DFT results

formula, space group, system, method, remark, calculated widest DOS gap near the Fermi level EF [eV], calculated energy of the lowest unoccupied state relative to the highest occupied state [eV]
GaAl6P4As3, R3m, "neutral Ga-on-P antisite (site 4 of 4), 42-atom cell", SOGGA, "doubtful: the moment doesn't fit the electron count, so bands are partly filled on this k-mesh", 0.338, 0.000
scandium indium gallium nitride (ScIn2GaN4), R3m, "point defect P_N (next to 3 Ga and 3 In), 6.25% P", SCAN, -, 0.695, 0.695
Cd2Zn3SSe4, R3m, -, BEEF-vdW, -, 0.890, 0.890
ThOI2, R3m, -, LAK, -, 2.025, 2.025
potassium copper sulfide (KCuS), P63/mmc, -, DD-RSH-CAM, -, 2.367, 2.367
Sc3AlN4, Pmmm, -, revPBE0, -, 2.025, 2.025
potassium indium double tungstate, P-3m1, "point defect O_i⁰, 36-atom cell", DFT (r2SCAN), -, 4.074, 4.074
In8Te3Se4S, P3m1, -, DD-r2SCANH, -, 1.071, 1.071